Calculated properties

## InAs, substitutional Hf impurity at the In site (Hf_In), charge state +1
r²SCAN results
hafnium–arsenic distance for the 4 closest arsenic neighbors: 2.59 Å